Computed values

MgPd₅Al₄ [P4/mmm] | DFT-PBEsol | lowest zone-centre optic mode frequency (negative when imaginary): 61.57 cm^-1 | basal-plane ρe-ph at 300 K: 7.665 μΩ·cm | c-axis resistivity due to electron-phonon scattering at 300 K: 10.99 μΩ·cm | electron-phonon coupling strength λ: 0.400 | conduction-electron mean free path at 300 K: 13.85 nm
Mg₂Cu₆B [Fm3̄m] | DFT-HSE06 | density of states within about 0.2 eV of the Fermi energy: 0.218 states/eV per atom